DFT results

- Si2Te (Cmcm, no. 63), external pressure of 4 GPa: rVV10 (remark: without LO-TO splitting) maximum zone-center phonon frequency (no LO-TO splitting) 498 cm^-1